Computed values

MgNiGaO4 (space group Imma) by DFT-PBEsol → E_f -1.8 eV/atom
MgPb2SeTe2 (space group Immm) by DFT (LDA) (remark: doubtful: it includes the strain energy of another functional's geometry) → E_f -0.6 eV/atom
FeSeO4 (space group Cmcm) by DFT-r2SCAN (remark: not the ground state) → E_f -0.9 eV/atom
CrPd8 (space group I4/mmm), spins alternating (101) planes by DFT-r2SCAN (remark: doubtful: it includes the strain energy of another functional's geometry) → E − E(FM start) -43.35 meV per Cr atom